| Formula | Symmetry | Case | Functional | Result |
|---|---|---|---|---|
| orthorhombic indium iodide InI | Cmcm | - | GW (G₀W₀@PBE) | calculated band gap 2.02 eV |
| WTeSe | - | 2D slab | PBEsol | lattice constant a 3.376 Å; lattice constant b 5.824 Å; mean distance to the nearest neighbour 2.584 Å; height between the outermost atoms 3.764 Å; shortest distance from W to its first shell of neighbours 2.523 Å; longest distance from W to its first shell of neighbours 2.709 Å |